{"compound": "Sc3CoIn2", "space_group": "P4/mmm", "system": "+2.4% biaxial strain in the (110) plane, other dimensions held", "method": "DFT-LDA", "DOS near E_F (about ±0.2 eV) [states/eV per atom]": 0.778, "spin polarisation of the electronic states near the Fermi level [%]": -5.03, "maximum local spin moment [μ_B]": 0.356}
{"compound": "cubic nickel germanide (NiGe)", "space_group": "P2_13", "method": "r2SCAN meta-GGA", "remark": "doubtful: the average over energy may be far from the value at the Fermi level itself, and can even change the other way", "DOS near E_F (about ±0.2 eV) [states/eV per atom]": 0.392}
{"compound": "damiaoite (In2Pt)", "system": "(111) plane strained biaxially by +2.4%", "method": "BLYP", "DOS near E_F (about ±0.2 eV) [states/eV per atom]": 0.499, "average band velocity magnitude at E_F [10⁵ m/s]": 8.549, "direction-averaged in-plane stress σ_ip (positive for tension) [GPa]": 1.904}
{"compound": "monoclinic AlGa3N3Sb", "space_group": "Cm", "method": "r2SCAN meta-GGA", "DOS near E_F (about ±0.2 eV) [states/eV per atom]": 0.027}